Zn3CdMgS5 [No. 160], (11-20) face, 7.7 Å thick film / WC (remark: doubtful: it includes the strain energy of another functional's geometry) / E_surf: 0.5 J m⁻²
Rb2PdC2 [P-3m1], (11-20) surface, 10.7 Å film / GGA-PBE (remark: doubtful: it includes the strain energy of another functional's geometry) / E_surf: 0.3 J m⁻²